* amorphous In-Ga-Zn-O (In:Ga:Zn = 3:2:1), O atom (neighbours Ga at 1.85 Å (which has 4 O), Ga at 1.97 Å (5 O), In at 2.25 Å (6 O), In at 2.63 Å (6 O)), defect-free, quenched sample 3, 1 eV broadening, energy scale calibrated to ZnO's measured peak: r2SCAN with half a core hole (remark: not checked against measurements; a learned potential made the glass) σ$_{peak}$ (O K-edge absorption, 1st of 2 peaks) 1.20 Mb, absolute height of the 2nd of 2 peaks in the oxygen K-edge absorption spectrum 0.92 Mb
* amorphous In-Ga-Zn-O (In:Ga:Zn = 2:3:1), O atom (neighbours Ga at 1.94 Å (which has 5 O), Ga at 1.95 Å (5 O), Ga at 2.15 Å (5 O), In at 2.18 Å (5 O); 2.49 Å from the defect) at an O vacancy (charge 0; the missing O was bonded to 1 In and 2 Ga; nearest metals Ga at 1.5 Å, Ga at 1.5 Å, In at 2.3 Å, Ga at 2.7 Å and Ga at 3.5 Å), 1 eV broadening, energy scale calibrated to ZnO's measured peak: r2SCAN with half a core hole (remark: not checked against measurements; a learned potential made the glass) σ$_{peak}$ (O K-edge absorption, 1st of 2 peaks) 1.37 Mb, absolute height of the 2nd of 2 peaks in the oxygen K-edge absorption spectrum 1.11 Mb
* amorphous indium-gallium oxide (1:2 In:Ga), O atom (neighbours Ga at 1.80 Å (which has 4 O), Ga at 1.86 Å (5 O), In at 2.33 Å (6 O); 2.6 Å from the defect) at an O vacancy (charge 0; the missing O was bonded to 3 Ga; nearest metals Ga at 1.6 Å, Ga at 2.0 Å, Ga at 2.1 Å, In at 3.3 Å and Ga at 3.4 Å), 1 eV broadening, energy scale calibrated to ZnO's measured peak: r2SCAN with half a core hole (remark: not checked against measurements; a learned potential made the glass; includes a lasting rearrangement of the glass) σ$_{peak}$ (O K-edge absorption, 1st of 2 peaks) 0.97 Mb, absolute height of the 2nd of 2 peaks in the oxygen K-edge absorption spectrum 0.95 Mb
* amorphous indium-gallium oxide (1:5 In:Ga), O atom (neighbours Ga at 1.86 Å (which has 4 O), Ga at 1.88 Å (5 O), Ga at 2.20 Å (5 O)), defect-free, quenched sample 8, 1 eV broadening, energy scale calibrated to ZnO's measured peak: LAK with a full core hole on r2SCAN geometries (remark: not checked against measurements; a learned potential made the glass) σ$_{peak}$ (O K-edge absorption, 1st of 4 peaks) 1.42 Mb, absolute height of the 2nd of 4 peaks in the oxygen K-edge absorption spectrum 0.70 Mb, O K-edge XAS peak height (absolute cross section, 3rd of 4 peaks) 0.53 Mb, oxygen K-edge X-ray absorption cross section at peak 4 of 4 0.47 Mb